First-principles data

The etch step (*O)SiF2(CH3) + HF(g) + NH3(g) → *OH + NH3(g) + SiF3(CH3)(g) (HF breaking the last Si-O back bond, with NH3 as the proton's relay) on single-silanol-terminated (101) surface of α-cristobalite SiO₂ with a hydroxyl density of 4.9 nm⁻² (in-plane cell area of 1.63 nm²) was studied in HSE06-D3(BJ)//r²SCAN+rVV10 with a ωB97M-V cluster correction (remark: r2SCAN+rVV10 missed its lab check on barriers; a barrierless path may exist; a higher saddle may lie on the way; the saddle covers only a later part of the step), where its ΔETS vs. isolated reactants equals -0.85 eV.
The reaction Si-H + HBr → Si-Br + H2 of one molecule with one Si-H bond in hydrogenated amorphous silicon carbide (SiC:H) with 42% H (modelled as Si40C44H60) (at one 1.49 Å bond picked as typical, with the attacked Si bonded to 2 H and 2 C, and the leaving H to 1 Si) was studied in PBE0-D3(BJ) on r²SCAN+rVV10 geometries (remark: barely checked against measurements; the glass is a bond-switching model; probably about 0.2 eV too low, to judge by coupled cluster on molecules), where its transition-state energy relative to the gas-phase molecule and pristine glass equals 1.36 eV and its E_act with respect to the molecule's most favorable state next to the bond equals 1.10 eV.